DFT results

With r2SCAN+rVV10, we obtain for BaLa2Te3 in P-3m1 a volume of 36.4 Å³ per atom.
Calculations on HfZrRh2Sb2 in R3m with hybrid DFT (HSE06) yield a computed band gap of 1.50 eV.
Calculations on TlCaTeBr in R3m with r2SCAN+rVV10 yield an electron density of states mass of 4.7 m_e, an effective density of conduction states at 300 K of 2.6e+20 per cm³, a distance to the next conduction band of 0.41 eV, a hole mass of 0.69 m_e, a hole density of states mass of 0.80 m_e and an effective density of valence states at 300 K of 1.8e+19 per cm³.
Calculations on SrPuCl6 in R-3 with r2SCAN+U yield a formation energy of -2.32 eV per atom.
With DFT (r2SCAN), we obtain for Y2Ir4Ga3Ge in P-4m2 a resistivity times mean free path along worst axis of 27.7 ×10⁻¹⁶ Ω m².
With r2SCAN+rVV10, we obtain for C8H7O9Tb in P-1 an elastic constant (C11) of 72.5 GPa, an elastic constant (C12) of 19.9 GPa, an elastic constant (C13) of 17.3 GPa, an elastic constant (C22) of 79.8 GPa, an elastic constant (C23) of 45.1 GPa and an elastic constant (C33) of 67.2 GPa.
With DFT (r2SCAN), we obtain for RbCrTeO6 in P312 a net magnetic moment of 0.00 μB per atom.
With r2SCAN+rVV10, we obtain for CoPtTe4 in P2/m a unscreened plasma energy of free electrons of 4.01 eV, a least unscreened plasma energy over polarisations of 3.13 eV, a lowest plasmon of 18.84 eV, a sunlight absorbed by an opaque piece of 44 %, a daylight through a 10 nm film of 20 % and a width of hyperbolic range of 0.00 eV.